{"compound": "tetragonal AlBAs₂", "space_group": "P4̄m2", "system": "-1% biaxial strain in the (001) plane", "method": "DFT-r2SCAN", "computed smallest valence-to-conduction band gap at the same k-point [eV]": 1.040}
{"compound": "L10 NiCu", "method": "DFT-r2SCAN", "electron-phonon resistivity at 300 K [micro-ohm cm]": 4.0}
{"compound": "orthorhombic WTiN", "space_group": "Pmn2₁", "method": "PET-OMat-S (machine-learned potential)", "lowest q = 0 optical phonon frequency ν_opt (minus sign if imaginary) [1/cm]": 122.7}
{"compound": "tetragonal WMoN", "space_group": "I4̄m2", "method": "SevenNet-l3i5 (machine-learned potential)", "formation energy per atom [eV per atom]": -0.18}